Simulation summary

According to MACE-MPA-0 (machine-learned potential), Al3GaMg6O12 in Cm has a bulk modulus of 152 GPa.
At the DFT (PBEsol) level, Al6As3PSb2 in C2 shows a bulk modulus of 67 GPa.
At the DFT (PBEsol) level, BaSrBi in I4/mmm shows a bulk modulus of 23 GPa.
At the DFT (PBEsol) level, Ga2InAl3P2Sb4 in C2 shows a bulk modulus of 60 GPa.